According to r2SCAN + T-matrix and Boltzmann transport, substitutional Al on the Ga site (AlGa) in rhombohedral GaInO4Zn in R3m (ordered cell, neutral defect density 1e20 cm⁻³) (remark: this method missed its lab check; the real, disordered material conducts heat much less well) has a mean phonon-defect scattering rate (0.5 THz) of 0.0029 ns⁻¹, a mean phonon-defect scattering rate (1 THz) of 0.045 ns⁻¹, a mean phonon-defect scattering rate (1.5 THz) of 0.24 ns⁻¹, a mean phonon-defect scattering rate (2 THz) of 0.77 ns⁻¹, a mean phonon-defect scattering rate (3 THz) of 6.8 ns⁻¹ and a mean phonon-defect scattering rate (4 THz) of 4.8 ns⁻¹.
According to HSE06 ΔSCF on r2SCAN+rVV10 geometries, a surface Si atom (bonded to 3 N, and to C of the adsorbate; 0.2 Å below the adsorbate-free surface's top heavy atom) beside intact adsorbed AlMe2Cl on bare β-Si3N4(0001) (coverage 0.67 per nm²) (remark: its lab check passed, but had no case like this; the surface is metastable, as it has a lower form; at best metastable, as a reacted form is lower) has a core-level Si 2p3/2 binding energy (from the vacuum level of the adsorbate-free surface, calibrated to one measured line) of 106.49 eV and a core-level Si 2p3/2 binding-energy shift (relative to the substrate's own line) of -0.32 eV.
According to DFT-PBEsol, the O vacancy in monoclinic O2Zr in P21/c (4-fold coordinated O site, defect charge +2) (remark: a lower structure may have been missed; this charge state may not be the stable one) has a distance from the vacant site to O (the nearest O) of 2.26 Å, a distance from the vacant site to O (the 2nd nearest O) of 2.31 Å, a distance from the vacant site to Zr (the nearest Zr) of 2.35 Å, a distance from the vacant site to Zr (the 2nd nearest Zr) of 2.37 Å, a distance from the vacant site to Zr (the 3rd to 4th nearest Zr) of 2.41 Å and a distance from the vacant site to O (the 3rd nearest O) of 2.48 Å.
At the DFT-r2SCAN level, substitutional Al on the Hf site (AlHf) in ferroelectric orthorhombic HfO2 (lowest-energy structure taken separately for each charge) (remark: not checked against measurements) shows a lowest principal value of the elastic dipole (positive if it expands the crystal) (charge -1, Fermi level at the valence band top) of -7.5 eV, a middle principal value of the elastic dipole (positive if it expands the crystal) (charge -1, Fermi level at the valence band top) of -5.4 eV and a highest principal value of the elastic dipole (positive if it expands the crystal) (charge -1, Fermi level at the valence band top) of 3.8 eV.
According to DFT-HSE06, substitutional Zr on the Zn site (ZrZn) in wurtzite OZn in P63mc has a distance from the Zr atom to its nearest neighbour, O (charge +2) of 1.97 Å and a displacement of the Zr atom from the lattice site (charge +2) of 0.06 Å.
At the r2SCAN+rVV10 level, a surface Cu atom (bonded to 9 Cu, and to S of the adsorbate; 0.1 Å above the adsorbate-free surface's top heavy atom) beside intact adsorbed H2S on pristine copper (111) substrate (adsorbate coverage of 1.14 per nm²) shows a shortest bond length Cu-Cu of 2.54 Å, a longest bond length Cu-Cu of 2.58 Å and a bond length Cu-S (to the adsorbate) of 2.36 Å.
At the r2SCAN+rVV10//PBE0-D3(BJ) level, the gas-phase reaction cyclo[C(CH3)(SiI3)CHCHCHCH] → cyclo[C(CH3)(SiI2)CHCHCHCH] + I (remark: not checked against measurements) shows a reaction enthalpy at 298 K of 273.0 kJ/mol.
According to DFT-PBEsol, wurtzite Al0.67Sc0.33N doped with 16.7% Ga on the cation sites ((0001)-oriented film at -3% biaxial strain, single Al24Sc16Ga8N48 special quasirandom structure, lowest unconstrained polarization-switching path found for 48 formula units) (remark: not checked against measurements) has a switching barrier of 76.7 meV per formula unit.
At the rev-vdW-DF2 level, Al_3 on the α-cristobalite SiO2(101) surface, surface F concentration 4.9 nm⁻² (most stable structure located, not reacted with the substrate) (remark: the same calculation in r2SCAN+rVV10 missed its lab check; rests on an intact structure that is metastable against reacting with the surface) shows a binding energy per atom against isolated adatoms (positive if bound) of 1.14 eV, an energy to detach one atom as an isolated adatom of 2.08 eV, an energy per atom relative to the bulk metal of 1.96 eV and a binding energy per atom against free atoms (positive if bound) of 1.38 eV.
According to ωB97M(2)//PBE0-D3(BJ), the gas-phase reaction LaCl3(OMe2) → LaCl3 + Me2O (remark: not checked against measurements) has a bond dissociation enthalpy at 298 K of 117.3 kJ/mol.
According to ωB97M-V on a saddle from the learned potential OrbMol-v2, the gas-phase ligand exchange CoCp(CO)2 + AlH3 → CoH(CO)2 + AlH2Cp (remark: not checked against measurements; DFT didn't confirm this saddle) has a transition-state electronic energy relative to the separated reactants (singlet path, step 1 of 2) of 26.2 kJ/mol.
According to RPBE ΔSCF on r2SCAN+rVV10 geometries, a surface Mo atom (bonded to O and 10 Mo, and to S of the adsorbate; 1.1 Å below the adsorbate-free surface's top heavy atom) beside reacted MeSH (split into CH3S (on Mo) and H (on Mo)) on Mo(110) slab with a p(2×1) array of O adatoms in threefold-coordinated hollows (½ monolayer) (adsorbate coverage of 0.89 per nm²) (remark: its lab check passed, but had no case like this; other products may be lower) has a core-level Mo 3d5/2 binding energy (from the Fermi level, calibrated to one measured line) of 228.07 eV and a core-level Mo 3d5/2 binding-energy shift (relative to the substrate's own line) of 0.17 eV.
At the harmonic transition-state theory on r2SCAN+rVV10//rev-vdW-DF2 level, the CHCHCHCHC* fragmentation step giving CHCHCHC* + CH* on an Ir(111) slab (remark: the same calculation in rev-vdW-DF2 missed its lab check on barriers) shows a log10 of the forward rate constant in s⁻¹ (200 °C) of 1.5, a log10 of the forward rate constant in s⁻¹ (300 °C) of 3.6, a log10 of the forward rate constant in s⁻¹ (400 °C) of 5.1 and a log10 of the backward rate constant in s⁻¹ (300 °C, per site at unit coverages) of 1.7.
At the CCSD(T)//ωB97X-D3(BJ) level, the gas-phase dissociation Ru(EtCp) → Ru + EtCp (remark: not checked against measurements; some of this molecule's thresholds have a large triples correction; an atom's spin-orbit lowering may be too small) shows a bond dissociation energy at 0 K of 3.43 eV.
According to ωB97M-V//ωB97X-D3(BJ), the EI fragmentation Ge(SH)2 + e⁻ → [SH]⁺ + Ge(SH) + 2e⁻ (gas phase) (remark: not checked against measurements) has a thermochemical threshold energy at 0 K of 13.63 eV.
According to B2GP-PLYP-D3(BJ)//ωB97X-D3(BJ), gaseous Cr(CO)5 (name: pentacarbonylchromium) has a vertical ionization energy of 8.99 eV.
According to LC-ωPBE-D3(BJ)/SMD//B3LYP-D4, the aqueous cleavage of the Si-Si bond of SiH(OSiH3)(SiH3)-SiH3 (a cluster model of silicon's native oxide) by HF (3 extra explicit H2O, [etchant] = 1 M, associative pathway) (remark: this method missed its lab check) has a Gibbs energy of the reactant complex relative to the separated reactants (25 °C) of 31.2 kJ/mol, a Gibbs energy of the first transition state relative to the separated reactants (Si-F forms and 2 H transfers, 25 °C) of 52.2 kJ/mol, a Gibbs energy of the intermediate relative to the separated reactants (adduct, 25 °C) of 44.2 kJ/mol, a Gibbs energy of the second transition state relative to the separated reactants (Si-Si breaks and 2 H transfers, 25 °C) of 100.1 kJ/mol and a Gibbs energy of the product complex relative to the separated reactants (25 °C) of -66.9 kJ/mol.
At the harmonic transition-state theory on rev-vdW-DF2 level, the reaction Cu(hfac)2* → Cu(CF3C(O)CC(CF3)O)(hfac)* + H* on Al-terminated θ-CuAl2(001) precovered with 15.9 Al per nm² (1.83 nm² cell, hfac: hexafluoroacetylacetonate) (remark: this method missed its lab check on clean surfaces' barriers; it may split as it lands; only an estimate, as no saddle converged; may be too fast, as any rise to the separated fragments isn't counted) shows a log10 of the forward rate constant in s⁻¹ (200 °C) of -10.0, a log10 of the forward rate constant in s⁻¹ (300 °C) of -5.9 and a log10 of the forward rate constant in s⁻¹ (400 °C) of -3.0.
At the r2SCAN on r2SCAN+rVV10 geometries level, a surface As atom (bonded to H, As and 2 Ga; 0.4 Å below the surface's top heavy atom; one of 4 alike) of GaAs(100)-(2×2), ending in As dimers with one H each shows a Bader charge of As (ground state) of -0.09 e and a Bader charge of As (with the core hole, counting its charge) of -0.27 e.
According to CCSD(T) with measured sublimation enthalpies and rev-vdW-DF2's formation energy of the solid, the reaction Al(CH3CH(CH2)CH3)3(g) + Ti(C6H6)2(g) → TiAl(s) + 21/8 CH3C(CH2)CH3(g) + 9/2 CH3CCH(g) has a reaction enthalpy at 298 K of 8.26 eV.
At the RPBE//rev-vdW-DF2 level, the reaction AlH(Me-amd)* → Al(Me-amd)* + H* on Al/Rh-terminated RhAl(110) (Me-amd: N,N'-dimethylacetamidinate) shows an activation barrier from the adsorbed reactant of 0.06 eV.
At the DFT-r2SCAN level, an O atom (bonded to 3 In and 1 Ga; 3.91 Å from the defect) at interstitial H (charge +1; as a hydroxyl; nearest metals Ga at 2.4 Å, In at 2.6 Å, In at 2.7 Å, In at 3.0 Å and Ga at 3.3 Å) in a-In–Ga–Zn–O with cation ratio In:Ga:Zn = 2:2:1 (remark: such values missed their lab check; a learned potential made the glass; includes a lasting rearrangement of the glass) shows a quadrupole coupling C_Q of ¹⁷O of 2.08 MHz and a field-gradient asymmetry η of 0.32.
According to r2SCAN molecular dynamics, a lattice Si atom given an initial recoil energy in cubic Si in Fd-3m (144-atom simulation box at 0 K, one trajectory at recoil energy 14.3 eV, 4 bonded Si neighbours, knock-on along [-0.6 1 -0.49] at 18° to the direction towards one of them, Si atom 2.2 Å forward along the recoil axis and 0.7 Å off it) has a distance of the struck atom from its site (at 3.43 fs) of 0.34 Å, a distance of the struck atom from its site (at 5.82 fs) of 0.56 Å, a distance of the struck atom from its site (at 8.52 fs) of 0.77 Å, a distance of the struck atom from its site (at 12.06 fs) of 0.97 Å, a distance of the struck atom from its site (at 17.61 fs) of 1.12 Å and a distance of the struck atom from its site (at 25.41 fs) of 1.24 Å.
At the DFT-r2SCAN level, cubic CoSi2 in Fm-3m (fluorite structure, [111] tension superimposed on a constant hydrostatic tension of 2 GPa, other stress components relaxed, stress and strain relative to the hydrostatic state) (remark: the structure may change to another form before the highest stress; past the first instability in r2SCAN) shows a true tensile stress (at 25% tensile strain) of 33.4 GPa, a true tensile stress (at 27.5% tensile strain) of 35.1 GPa, a true tensile stress (at 30% tensile strain) of 36.5 GPa, a true tensile stress (at 32.5% tensile strain) of 37.2 GPa, a true tensile stress (at 35% tensile strain) of 37.0 GPa and a true tensile stress (at 37.5% tensile strain) of 35.4 GPa.
According to RPBE on r2SCAN geometries, Ni migration by the vacancy mechanism in WC in P-6m2 (on C's site, paired with a vacancy of C) (remark: not checked against measurements; activation energies built on it missed their lab check) has a migration barrier (within the (001) plane) of 2.34 eV, a upper bound on the migration barrier (in all three dimensions) of 4.40 eV and a top of the highest hop in which the guest moves (above the lowest guest-vacancy pair) of 0.14 eV.
At the LAK + Boltzmann transport with a constant relaxation time level, tetragonal Ni2SnZr2 in P42/mnm (after r2SCAN structural relaxation) (remark: the same calculation in r2SCAN missed its lab check on Hall coefficients for a constant mean free path; the mean Hall coefficient's sign depends on the scattering that is assumed) shows an ordinary weak-field Hall coefficient at 295 K (negative if electron-like) (field along a) of 2.10 ×10⁻¹⁰ m³/C, an ordinary weak-field Hall coefficient at 295 K (negative if electron-like) (field along c) of 1.14 ×10⁻¹⁰ m³/C and an ordinary weak-field Hall coefficient at 295 K (negative if electron-like) (averaged over directions) of 1.78 ×10⁻¹⁰ m³/C.
According to r2SCAN + transition-state theory with r2SCAN vibrations, Re–vacancy pair on the Al sublattice in tetragonal AlRe2 in I4/mmm (remark: this method missed its lab check on diffusion in compounds; uses lower magnetic states in which it wasn't relaxed; an unusually large prefactor, for which the harmonic approximation is untested) has a log10 of the defect's own diffusion coefficient in cm²/s at 300 °C (along c) of -40.6.
At the r2SCAN+rVV10 level, the reaction NH3(g) → NH2* + H* (dissociative adsorption; NH2 goes to the Ga rest atom and H to the Ga adatom) at an adatom and the nearest rest atom (bare Ga and bare Ga) on bare GaN(0001)-2×2 surface with Ga adatoms (cell cross-section 1.05 nm² parallel to the surface) shows a length of the new N-Ga bond in the product of 1.87 Å and a length of the new H-Ga bond in the product of 1.83 Å.
According to CCSD(T)//ωB97X-D3(BJ), gas-phase HfBr4 fragmenting into HfBr3 and atomic bromine (remark: not checked against measurements) has a bond dissociation energy at 0 K of 4.50 eV.
According to scalar-relativistic MP2, an isolated neutral Sc–As atom pair (lowest state identified, atoms colliding head-on, vs. initial relative kinetic energy) (remark: not checked against measurements) has a distance of closest approach (at 3000 eV) of 0.3681 Å.
At the r2SCAN ΔSCF on r2SCAN+rVV10 geometries level, an N atom (bonded to 2 C and Si, and to Si of the surface) of intact adsorbed SiH2(NMe2)2 on clean NiSi(010) surface (indexed in Pnma with b as the shortest axis) (adsorbate coverage of 0.89 per nm²) (remark: its lab check passed, but had no case like this; the thin slab distorts; the surface is metastable, as it has a lower form) shows a core-level N 1s binding energy (from the Fermi level, calibrated to one measured line) of 399.96 eV.
According to r2SCAN + transition-state theory, H_O (one H on an O site) in amorphous In-Ga-Zn oxide with In:Ga:Zn = 2:1:1 (avg. over sites) (remark: a learned potential made the glass; not checked against measurements) has a log10 of the lowest-barrier hop's rate per second (charge +1, H moves among the metals, at 100 °C) of -9.5, a log10 of the lowest-barrier hop's rate per second (charge +1, H moves among the metals, at 250 °C) of -3.0 and a log10 of the lowest-barrier hop's rate per second (charge +1, H moves among the metals, at 400 °C) of 0.6.